According to r²SCAN, Se₂TlY (space group #194) has an electron effective mass of 0.42 m_0.
According to LDA, GeH₆K₂ (space group #225) has an electron effective mass of 0.37 m_0.
At the r²SCAN level, AuCs₂F₆Li (space group #139) (strained +2.25% in shear between [110] and [001]) shows a lowest optical-branch frequency at the BZ center (negative for an imaginary mode) of 56.27 1/cm, a relative permittivity εr (electronic contribution, averaged over directions) of 2.571 and a direction-averaged n(0) of 1.603.
According to TM, C₄HfVW₂ (space group #123) (same cell size and shape as HfTa₂VC₄) has a DOS near EF (about ±0.2 eV) of 0.471 states/eV per atom.